We ran PET-OMat-S (machine-learned potential) on L10 AuCu in P4/mmm and found that its arithmetic mean of the Voigt and Reuss shear moduli is 28.83 GPa, its aggregate Young's modulus Y (VRH) is 80.90 GPa, its c11 is 162.2 GPa, its c12 is 122.7 GPa, its c13 is 133.6 GPa and its c33 is 147.8 GPa. Measurements on AuCu (fcc, Fm-3m) find a Young's modulus of 102.97 GPa (polycrystal). When the (110) surface of Ta2Co2AlSb in I-42d (8.2 Å film) is calculated with r²SCAN+rVV10 (remark: doubtful: it includes the strain energy of another functional's geometry), the surface formation energy is 2.74 J/m^2. When HfZrVTe₄Se₂ in P1 is calculated with rVV10, the magnetization M is 0.15 μ_B/atom. When a neutral N-site vacancy (next to 1 Al and 3 Ga) in AlGaN₂ in P3m1 (32-atom supercell, elemental reference states) is calculated with PBEsol, the defect formation enthalpy ΔHf is 3.98 eV. When a neutral N-site vacancy (site 6 of 6) in TaW₃Mo₂N₆ in P3m1 (48-atom supercell, elemental reference states) is calculated with r2SCAN, the defect formation enthalpy ΔHf is 1.39 eV. We ran HSE06 on the (112̄0) face of InGa₃AsSb₃ in R3m (film thickness 4.3 Å) (remark: doubtful: it includes the strain energy of another functional's geometry) and found that its surface formation energy is 0.36 J/m^2. When a neutral Cu-site vacancy in PdCu₂ in I4/mmm (periodic cell with 27 atoms) is calculated with HSE06, the density of states within about 0.4 eV of the Fermi energy is 0.192 states/eV per atom. When a neutral Au-site vacancy in Ca₄AuZn in P4/mmm (24-atom supercell, elemental reference states) is calculated with SevenNet-0 (machine-learned potential), the defect formation enthalpy ΔHf is 1.74 eV. We ran vdW-DF-C09 on Al substituting for Cr in BaCrS2 in P4/nmm (1 in 8) (remark: doubtful: the moment doesn't fit the electron count, so bands are partly filled on this k-mesh) and found that its net magnetic moment of the simulation cell (spin only) is 3.516 μ_B and its maximum site-projected spin moment is 3.674 μ_B. We ran PBEsol+DMFT on Cr₃C₂ in Cmcm and found that its theoretical band gap is 0.00 eV. As measured, Cr3C2 (Pnma) has a band gap of 0 eV (metallic, no gap). When the (100) face of LaAuZn₂Ge in I4mm (film thickness 8.5 Å) is calculated with AM05, the density of states within about 0.2 eV of the Fermi energy is 0.491 states/eV per atom. We ran LDA on Zn on a lattice site (site 1 of 2) in graphite (C) in P6₃/mmc (1 out of 48) (remark: doubtful: it includes the strain energy of another functional's geometry) and found that its substitutional energy is 9.76 eV.